Simulation summary

compound	space group	theory	electron band mass [m_e]
Mg2TiO4	P4122	DFT (PBE)	4.18